Simulation summary

According to r²SCAN, neutral interstitial C (C(i)) in Ga7Ag (Fm-3m, cubic) (32-atom supercell, Ga-rich conditions) (remark: doubtful: it includes the strain energy of another functional's geometry) has a formation enthalpy of 2.39 eV.